[one-shot HSE06 on r2SCAN+rVV10 orbitals and geometries] freestanding Hf0.5Zr0.5O2 membrane with (112) faces and 8 cation layers, derived from the tetragonal P42/nmc polymorph, cations ordered in alternating Hf and Zr planes, 4 H2O added to each face of the 37 Å² surface cell, Miller indices for a 3.6 × 3.6 × 5.2 Å cell (remark: not checked against measurements): E_rel of the parent crystal (reference: bulk monoclinic P21/c) = 125.9 meV per cation